Computed values

When the reaction Mo(CO)6 → Mo(CO)5* + CO* at a full inhibitor layer of butanal (bound by butanal → C4H7O* + ½ H2; 5.9 per nm²), less one molecule per cell, on clean Mo(110) surface (A = 1.54 nm², P = 10 Pa) is calculated with transition-state theory on r²SCAN+rVV10 (remark: not checked against measurements; with estimated vibrations), the Arrhenius activation energy of the reaction from the adsorbed state at 250 °C is 1.58 eV, the log10 of the forward prefactor in s⁻¹ at 250 °C, with the adsorbed state as the initial state is 9.0, the log10 of the surface reaction rate constant relative to the adsorbed state, k in s⁻¹, T = 250 °C is -6.2, the lg(k_rev/s⁻¹), T = 250 °C is -6.6 and the log10 of the fraction of impinging molecules that react at 250 °C is -19.5. We ran transition-state theory on optB88-vdW//r²SCAN+rVV10 on the reaction O-H* + HfCl4 → O-HfCl3* + HCl at a full inhibitor layer of butanethiol (bound by BuSH + OH* → C4H9S* + H2O; 3.3 per nm²) on a-HfO2 with a surface OH coverage of 6.7 per nm² (A = 1.19 nm², P = 10 Pa) (remark: not checked against measurements; from a constrained structure, not a true saddle; one patch of a glass that a learned potential made; with estimated vibrations) and found that its Arrhenius activation energy of the reaction from the adsorbed state at 250 °C is 0.72 eV, its log10 of the surface reaction rate constant relative to the adsorbed state, k in s⁻¹, T = 250 °C is 6.2 and its log10 of the fraction of impinging molecules that react at 250 °C is 0.0. We ran transition-state theory on r²SCAN+rVV10 on the reaction Ru(tmm)(CO)3 → Ru(tmm)(CO)2* + CO* (Ru(tmm)(CO)3 = tricarbonyl(trimethylenemethane)ruthenium) at a full inhibitor layer of ethanol (bound by EtOH → C2H5O* + ½ H2; 6.7 per nm²), less one molecule per cell, on clean (100)-oriented TiN surface (A = 1.78 nm², P = 10 Pa) (remark: not checked against measurements; with estimated vibrations) and found that its Arrhenius activation energy of the reaction from the adsorbed state at 250 °C is 1.49 eV, its log10 of the forward prefactor in s⁻¹ at 250 °C, with the adsorbed state as the initial state is 11.3, its log10 of the surface reaction rate constant relative to the adsorbed state, k in s⁻¹, T = 250 °C is -3.0, its lg(k_rev/s⁻¹), T = 250 °C is 9.5 and its log10(forward TOF / s⁻¹) at 250 °C, without the back reaction is -11.7. We ran transition-state theory on r²SCAN+rVV10 on the reaction Hf(OtBu)4 → C16H35HfO4* + H* (by C-H scission; Hf(OtBu)4 = tetrakis(tert-butoxo)hafnium) at a full inhibitor layer of 3-hexyne (bound by hexyne → C6H9* + ½ H2; 3.2 per nm²) on clean Ru(0001) surface (A = 1.57 nm², P = 10 Pa) (remark: not checked against measurements; an unconfirmed saddle; the inhibitors move aside, over an unknown barrier; with estimated vibrations) and found that its Arrhenius activation energy of the reaction from the adsorbed state at 250 °C is 2.16 eV, its log10 of the forward prefactor in s⁻¹ at 250 °C, with the adsorbed state as the initial state is 11.4, its log10 of the surface reaction rate constant relative to the adsorbed state, k in s⁻¹, T = 250 °C is -9.4, its lg(k_rev/s⁻¹), T = 250 °C is 4.0 and its log10 of the fraction of impinging molecules that react at 250 °C is -21.5. We ran transition-state theory on HSE06-D3(BJ)//r²SCAN+rVV10 on the reaction O-H* + MoO2Cl2 → O-MoO2Cl* + HCl at a full inhibitor layer of acetic acid (bound by AcOH + OH* → C2H3O2* + H2O; 0.7 per nm²) on methylated a-SiO2 slab modeling SiOCH, bearing 2.8 Si-CH3 groups and 1.4 OH groups per nm² (A = 1.45 nm², P = 10 Pa) (remark: not checked against measurements; one patch of a glass that a learned potential made; the slab may have a lower form; with estimated vibrations) and found that its Arrhenius activation energy of the reaction from the adsorbed state at 400 °C is 1.06 eV, its log10 of the surface reaction rate constant relative to the adsorbed state, k in s⁻¹, T = 400 °C is 4.6, its lg(k_rev/s⁻¹), T = 400 °C is 8.1, its EA (Arrhenius) for volatile product desorption at 400 °C is 0.28 eV, its common logarithm of k_des in s⁻¹ for the volatile product at 400 °C is 12.8 and its log10 of the fraction of impinging molecules that react at 400 °C is -8.0. When the reaction Ru(EtCp)2 → C14H17Ru* + H* (by C-H scission; Ru(EtCp)2 = bis(ethylcyclopentadienyl)ruthenium) at a full inhibitor layer of 2,2,6,6-tetramethyl-3,5-heptanedione (enol) (bound by Hthd → C11H19O2* + ½ H2; 1.3 per nm²) on clean Cu(111) surface (A = 1.48 nm², P = 10 Pa) is calculated with transition-state theory on optB88-vdW//r²SCAN+rVV10 (remark: not checked against measurements; the inhibitors move aside, over an unknown barrier; with estimated vibrations), the Arrhenius activation energy of the reaction from the adsorbed state at 250 °C is 1.54 eV, the log10 of the surface reaction rate constant relative to the adsorbed state, k in s⁻¹, T = 250 °C is -0.9, the lg(k_rev/s⁻¹), T = 250 °C is 6.4 and the log10 of the fraction of impinging molecules that react at 250 °C is -10.3. We ran transition-state theory on ωB97M-V//r²SCAN+rVV10 on the reaction SiH3Me → SiH2Me* + H* (opening one of the surface's Si-Ge bonds; SiH3Me = methylsilane) on Si0.5Ge0.5(100)-(2×1), with one H on each dimer atom (1.22 nm² cell, gas at 10 Pa) (remark: r2SCAN+rVV10 missed its lab check on sticking probabilities; one random arrangement of the alloy; with estimated vibrations) and found that its Arrhenius activation energy of the reaction from the adsorbed state at 250 °C is 2.09 eV, its log10 of the surface reaction rate constant relative to the adsorbed state, k in s⁻¹, T = 250 °C is -7.2, its lg(k_rev/s⁻¹), T = 250 °C is -7.8 and its log10 of the fraction of impinging molecules that react at 250 °C is -19.9. We ran transition-state theory on optB88-vdW//r²SCAN+rVV10 on the reaction SiMe2(NMe2)2 → C6H17N2Si* + H* (by C-H scission; SiMe2(NMe2)2 = bis(dimethylamino)dimethylsilane) on bare Pt(111) (1.07 nm² cell, gas at 10 Pa) (remark: r2SCAN+rVV10 missed its lab check on sticking probabilities; its electronic state is in doubt) and found that its Arrhenius activation energy of the reaction from the adsorbed state at 250 °C is 0.66 eV, its log10 of the surface reaction rate constant relative to the adsorbed state, k in s⁻¹, T = 250 °C is 6.0, its lg(k_rev/s⁻¹), T = 250 °C is 4.1 and its log10 of the fraction of impinging molecules that react at 250 °C is -0.1. When the reaction MoO2Br2 → MoO2Br2* (in which the surface's Si-N bond parts) at a full inhibitor layer of acetic acid (bound by AcOH + NH2* → C2H3O2* + NH3; 4.3 per nm²) on a-Si3N4 with 4.3 NH2/nm² and 4.3 NH/nm² (A = 1.16 nm², P = 10 Pa) is calculated with transition-state theory on optB88-vdW//r²SCAN+rVV10 (remark: not checked against measurements; its edge-sharing tetrahedra may be unusually reactive; one patch of a glass that a learned potential made; the slab has a lower form; with estimated vibrations), the Arrhenius activation energy of the reaction from the adsorbed state at 400 °C is 1.07 eV, the log10 of the surface reaction rate constant relative to the adsorbed state, k in s⁻¹, T = 400 °C is 4.5, the lg(k_rev/s⁻¹), T = 400 °C is 3.9 and the log10(forward TOF / s⁻¹) at 400 °C, without the back reaction is -1.6. We ran transition-state theory on optB88-vdW//r²SCAN+rVV10 on the reaction AlEt3 → C6H14Al* + H* (by C-H scission; AlEt3 = triethylaluminium) on clean W(110) surface (A = 1.13 nm², P = 10 Pa) (remark: r2SCAN+rVV10 missed its lab check on sticking probabilities; a lower path may exist; a lower, reacted state exists; with estimated vibrations) and found that its Arrhenius activation energy of the reaction from the adsorbed state at 250 °C is 0.35 eV, its log10 of the surface reaction rate constant relative to the adsorbed state, k in s⁻¹, T = 250 °C is 9.4, its lg(k_rev/s⁻¹), T = 250 °C is 3.7 and its log10 of the fraction of impinging molecules that react at 250 °C is 0.0. We ran transition-state theory on optB88-vdW//r²SCAN+rVV10 on the reaction Si-H* + SiH3Cl → Si-Cl* + SiH4 on 2×1-reconstructed Si(100) with both atoms of each dimer terminated by one H apiece (A = 1.18 nm², P = 10 Pa) (remark: r2SCAN+rVV10 missed its lab check on sticking probabilities) and found that its Arrhenius activation energy of the reaction from the adsorbed state at 250 °C is 1.62 eV, its log10 of the surface reaction rate constant relative to the adsorbed state, k in s⁻¹, T = 250 °C is -2.8, its lg(k_rev/s⁻¹), T = 250 °C is -3.8 and its log10 of the fraction of impinging molecules that react at 250 °C is -15.8. We ran transition-state theory on ωB97M-V//r²SCAN+rVV10 on the reaction [C4H9S]* + MoO2Cl2 → Cl* + [C4H9S]MoO2Cl at a full inhibitor layer of butanethiol (bound by BuSH + OH* → C4H9S* + H2O; 3.1 per nm²) on a-Ta2O5 with a surface OH coverage of 4.7 per nm² (A = 1.27 nm², P = 10 Pa) (remark: not checked against measurements; an unconfirmed saddle; one patch of a glass that a learned potential made; the slab has a lower form; with estimated vibrations) and found that its Arrhenius activation energy of the reaction from the adsorbed state at 400 °C is 0.63 eV, its log10 of the surface reaction rate constant relative to the adsorbed state, k in s⁻¹, T = 400 °C is 8.5, its lg(k_rev/s⁻¹), T = 400 °C is 7.6 and its log10 of the fraction of impinging molecules that react at 400 °C is -2.9. When the reaction O-H* + MoO2Cl2 → O-MoO2Cl* + HCl at a full inhibitor layer of hexafluoroacetylacetone (enol) (bound by Hhfac + OH* → C5HO2F6* + H2O; 2.7 per nm²) on amorphous Al2O3 with 7.2 OH per nm² (1.11 nm² cell, gas at 10 Pa) is calculated with transition-state theory on ωB97M-V//r²SCAN+rVV10 (remark: not checked against measurements; one patch of a glass that a learned potential made; the slab has a lower form; with estimated vibrations), the Arrhenius activation energy of the reaction from the adsorbed state at 400 °C is 1.03 eV, the log10 of the surface reaction rate constant relative to the adsorbed state, k in s⁻¹, T = 400 °C is 3.9, the lg(k_rev/s⁻¹), T = 400 °C is 8.2 and the log10 of the fraction of impinging molecules that react at 400 °C is -10.1. We ran transition-state theory on rev-vdW-DF2//r²SCAN+rVV10 on the reaction MoF5* + H2 → MoHF4* + HF on AlN(0001) with 0.75 ML NH2 and 0.25 ML NH3 on the surface Al atoms, after the reaction N-H* + MoF6 → N-MoF5* + HF (A = 1.00 nm², P = 10 Pa) (remark: not checked against measurements; a lower path may exist; the polar slab has an unscreened field; the precursor's own reaction is doubtful; the reference surface relaxed to a lower form) and found that its Arrhenius activation energy of the reaction from the adsorbed state at 250 °C is 1.27 eV, its log10 of the surface reaction rate constant relative to the adsorbed state, k in s⁻¹, T = 250 °C is -2.6 and its log10 of the fraction of impinging molecules that react at 250 °C is -15.7. We ran transition-state theory on r²SCAN+rVV10 on the reaction Ru(tmm)(CO)3 → C7H5O3Ru* + H* (by C-H scission; Ru(tmm)(CO)3 = tricarbonyl(trimethylenemethane)ruthenium) at a full inhibitor layer of acetylacetone (enol) (bound by Hacac → C5H7O2* + ½ H2; 2.7 per nm²), less one molecule per cell, on clean Co(0001) surface (A = 1.47 nm², P = 10 Pa) (remark: not checked against measurements; an unconfirmed saddle; the inhibitors move aside, over an unknown barrier; with estimated vibrations) and found that its Arrhenius activation energy of the reaction from the adsorbed state at 250 °C is 0.64 eV, its log10 of the forward prefactor in s⁻¹ at 250 °C, with the adsorbed state as the initial state is 12.8, its log10 of the surface reaction rate constant relative to the adsorbed state, k in s⁻¹, T = 250 °C is 6.7 and its log10 of the fraction of impinging molecules that react at 250 °C is 0.0. We ran transition-state theory on rev-vdW-DF2//r²SCAN+rVV10 on the reaction O-H* + Ru(tmm)(CO)3 → O-Ru(CO)3(tmm·H)* (Ru(tmm)(CO)3 = tricarbonyl(trimethylenemethane)ruthenium) at a full inhibitor layer of 3-hexyne (bound by hexyne + H* → C6H11*; 3.0 per nm²), less one molecule per cell, on hydroxylated m-ZrO2(-111) surface (4.5 bridging OH/nm²) (A = 1.33 nm², P = 10 Pa) (remark: not checked against measurements; the reference layer relaxed to a lower form; with estimated vibrations) and found that its Arrhenius activation energy of the reaction from the adsorbed state at 250 °C is 1.37 eV, its log10 of the surface reaction rate constant relative to the adsorbed state, k in s⁻¹, T = 250 °C is -0.1, its lg(k_rev/s⁻¹), T = 250 °C is 2.4 and its log10(forward TOF / s⁻¹) at 250 °C, without the back reaction is -11.1.